r²SCAN+rVV10 run on α-cristobalite SiO2(101) with 2.4 OSiMe3 and 2.4 OH per nm², etch step (*O)Si(CH3)3 + HF(g) + MeOH(g) → (*O)SiF(CH3)2 + CH3OH(g) + CH4(g) (HF replacing CH3, with MeOH as the proton's relay), 1.63 nm² cell finished: ZPE(TS) − ZPE(adsorbed state) = -0.08 eV, zero-point correction to the apparent activation barrier, measured from the separated reactants = 0.01 eV, ΔZPE for co-adsorbing both reactant molecules prior to reaction = 0.09 eV, ZPE correction to the reaction energy (separated reactants → separated products) = 0.03 eV
r²SCAN+rVV10 run on (OH + H)/Si(100)-(2×1) at one pair per dimer with all OH along the same edge of the row, reaction O-H* + O-Zr(C5H5)(NMe2)2* → (O)2Zr(C5H5)(NMe2)* + HNMe2 (later ligand exchange; following O-H* + ZrCp(NMe2)3 → O-Zr(C5H5)(NMe2)2* + HNMe2; the grafted Zr is bonded to one O of the surface), 1.18 nm² supercell (remark: its k-points omit Γ, so the gap may be too wide) finished: computed thin-slab band gap including surface states before the reaction = 1.53 eV, computed thin-slab Eg at the TS including surface states = 1.47 eV
LC-ωPBE-D3(BJ)/SMD//B3LYP-D4 with no outer waters run on aqueous conversion of [TaO(C9H6NO)(OH)3]⁻ (distorted octahedral, singlet, ligand bound by 1 phenolic O and 1 ring N) to [Ta(C9H6NO)(OH)5]⁻ (octahedral, singlet, ligand bound by 1 phenolic O), balanced by liquid water; ligand, in any protonation state: 8-hydroxyquinolinate (remark: not checked against measurements) finished: ΔG° at 25 °C = 36.5 kJ mol⁻¹
BEEF-vdW on rev-vdW-DF2 geometries run on pristine MgO(100), ordered monolayer of the amine C6H7N (R-NH2 → RNH2*, R = phenyl), 2-molecule cell, 4.55 molecules/nm² (remark: not checked against measurements; not every molecule is bonded to the surface) finished: monolayer formation energy per molecule from the uncoated substrate and the vapor (negative values favorable) = -0.56 eV
HSE06 run on hexagonal lanthanum oxide (space group No. 164), O-site vacancy complexed with a Zr substitutional on La, charge 0, spin 1/2, on the O site with 4 La at a mean 2.39 Å, about Cs symmetry, nucleus: Zr with 4 O at 2.06 to 2.24 Å, part of the defect and with the most spin (remark: hardly checked against measurements for such a metal; this charge is never the stable one; the isotropic part is numerically unsure by about 3 MHz; the isotropic part lacks core polarization) finished: ⁹¹Zr hyperfine interaction tensor eigenvalue closest to zero = 57.0 MHz, zirconium-91 principal hyperfine coupling (intermediate in magnitude) = 68.6 MHz, largest-magnitude principal value of the ⁹¹Zr hyperfine tensor = 71.7 MHz
rev-vdW-DF2//r²SCAN+rVV10 run on diamond(111), with one H on each top C atom, after adsorbing 18.3 O per nm², 0.88 nm² surface cell (remark: r2SCAN+rVV10 missed its lab check on level shifts) finished: ΔE_vac vs. the unmodified surface (referenced to the potential deep in the slab) = 1.87 eV
r2SCAN run on amorphous In-Zn oxide (In:Zn = 1:2), O atom (bonded to 1 In and 3 Zn; 3.42 Å from the defect) at an O vacancy (charge +2; the missing O was bonded to 2 In and 2 Zn; nearest metals Zn at 2.1 Å, Zn at 2.3 Å, In at 2.4 Å, In at 2.4 Å and Zn at 2.8 Å) (remark: not checked against measurements; a learned potential made the glass; includes a lasting rearrangement of the glass; without the cell's charged background, about 0.2 eV higher per unit of positive charge; with the core hole its sign may differ) finished: initial-state O 1s binding energy relative to the average for oxygen in the defect-free film = -0.26 eV, defect-induced initial-state shift in the O 1s binding energy of the same atom = -0.19 eV
HSE06 run on P vacancy point defect near the junction of GaAs(001) and In0.5Ga0.5P lattice-coherent with it in the plane, In0.5Ga0.5P side of interface 1, d = 0.7 Å, NN = 3 Ga + 1 In (remark: one site in one model; one charge is only metastable; this method missed its lab check) finished: thermodynamic charge transition level ε(+3/+1) referenced to the In0.5Ga0.5P valence band maximum = 0.06 eV, trap depth below the In0.5Ga0.5P conduction band edge, +3/+1 transition = 1.70 eV, thermodynamic charge transition level ε(+2/+1) referenced to the GaAs valence band maximum = -0.48 eV, trap depth below the GaAs conduction band edge, +2/+1 transition = 1.73 eV, thermodynamic charge transition level ε(+2/+1) referenced to the In0.5Ga0.5P valence band maximum = -0.13 eV, trap depth below the In0.5Ga0.5P conduction band edge, +2/+1 transition = 1.89 eV